DFT results

- WF6 adsorbed on β-Si3N4(0001) with 6.0 NH2 and 6.0 NH per nm², coverage 0.67 per nm², intact: r2SCAN+rVV10 shortest W_ads–N_surf bond distance 2.21 Å, shortest H-bond distance r(H···F), surface N-H donor 2.15 Å, largest Δd(W-F) on adsorption 0.050 Å
- wurtzite ZnO (space group P63mc), Li on Zn's site, net spin 1 μB at charge 0 and 0 μB at charge -1: DD-r2SCAN (remark: this level is far from its measurements; such values missed their lab check) vertical PL energy, conduction band electron captured by the defect at q = 0 1.51 eV, vertical valence-band-to-defect transition energy, initial charge 0 1.84 eV